Simulation summary

GGA-PBEsol run on Ti2Fe3Si (space group #164) (remark: doubtful) finished: electron effective mass = 0.62 electron masses
mTASK run on BiGaO4 (space group #65) finished: electron effective mass = 0.13 electron masses
LMBJ run on Cs2KIrH6 (space group Fm-3m) finished: electron effective mass = 1.03 electron masses
r²SCAN run on KCsSe (space group #129) finished: electron effective mass = 0.29 electron masses
r²SCAN run on RbIF2 (space group #194) finished: electron effective mass = 0.86 electron masses
r2SCAN+rVV10 run on WPbBaO6 (space group #149) finished: electron effective mass = 0.48 electron masses
LDA run on Sn3ZrS4Se4 (space group #156) finished: electron effective mass = 0.62 electron masses
LDA run on Ag2GeS3 (space group Cc) finished: electron effective mass = 0.09 electron masses
r²SCAN run on In7NP6 (space group I-4m2) finished: electron effective mass = 0.06 electron masses
LDA run on InGaAl2Sb4 (space group I-4) finished: electron effective mass = 0.03 electron masses
LDA run on GaIn3S4Te2 (space group #8) finished: electron effective mass = 0.20 electron masses
HISS run on Zn4CdSeTe4 (space group #160) finished: electron effective mass = 0.16 electron masses
MS0 run on Al4InSb5 (space group #160) finished: electron effective mass = 0.26 electron masses
r²SCAN run on Ca2BeO3 (space group #44) finished: electron effective mass = 1.00 electron masses
rVV10 run on Te4Sb3AsBr4 (space group #8) (remark: doubtful) finished: electron effective mass = 0.22 electron masses
r²SCAN run on MgBe3S2Se2 (space group #160) finished: electron effective mass = 0.39 electron masses
r2SCAN+rVV10 run on WMoSe2Te2 (space group #187) finished: electron effective mass = 0.44 electron masses
r2SCAN+SOC run on ZrBaS3 (space group #12) finished: electron effective mass = 0.29 electron masses
LDA run on LuSb2O4Cl (space group #123) finished: electron effective mass = 0.26 electron masses
HLE17 run on ScBiSbInO6 (space group #146) finished: electron effective mass = 0.82 electron masses
LDA run on Ba5SnS6 (space group C2/m) (remark: doubtful) finished: electron effective mass = 0.46 electron masses
r²SCAN run on Sr2ZrTiN4 (space group P4mm) (remark: doubtful) finished: electron effective mass = 0.35 electron masses
HSE06+D3(BJ) run on Tl3KSr2O4 (space group #8) finished: electron effective mass = 0.50 electron masses
r²SCAN run on GaAlZn3CdNa2S8 (space group #1) finished: electron effective mass = 0.24 electron masses
LDA run on Cd3Mg2S4Te (space group #160) (remark: doubtful: the gap is so narrow that the bands may be inverted) finished: electron effective mass = 0.13 electron masses
LDA run on Ga2TeSe (space group #6) (remark: doubtful) finished: electron effective mass = 0.25 electron masses
TASK run on B3N2P (space group #155) finished: electron effective mass = 1.01 electron masses
vdW-DF3-opt2 run on Ti2HgZnO6 (space group #146) finished: electron effective mass = 1.23 electron masses
r²SCAN run on RbCsS (space group #131) finished: electron effective mass = 0.36 electron masses
r2SCAN+rVV10 run on Bi2S2Se (space group #160) finished: electron effective mass = 0.20 electron masses
HISS+SOC run on Hg2Cd3MgSe6 (space group #156) finished: electron effective mass = 0.11 electron masses
r²SCAN run on Al6PAs5 (space group #21) finished: electron effective mass = 0.31 electron masses